First-principles data

Al2NP(11-20) surface (R3m, no. 160), 6.9 Å thick film / PBE+D3 / electron affinity (EA) 3.87 eV